DFT results

Calculations on the hydrogen interstitial adjacent to the oxygen interstitial in Si (charge 0, spin 1/2, about Cs symmetry, nucleus: Si with 4 Si at 2.35 to 2.36 Å, 5.68 Å from the atom with the most spin, mean of 2 alike) with hybrid DFT (HSE06) (remark: this charge is never the stable one; probably depends on the cell's size; the isotropic part lacks core polarization) yield an isotropic part of the ²⁹Si hyperfine tensor of -35.8 MHz and an anisotropic ²⁹Si hyperfine constant b (A∥ = a + 2b) of -1.36 MHz.